First-principles data

Formula & Space group & Case & Functional & Minimum B-Au distance [Å] & Minimum B-Al distance [Å] \\
\hline
AuAl$_{2}$ & Fm$\bar{3}$m & B interstitial (B$_{\mathrm{i}}$), alternative low-energy configuration, B coordinated to 1 Au and 4 Al, 1.40 Å from the closest Au site of the defect-free lattice & r2SCAN & 2.05 & 2.17 \\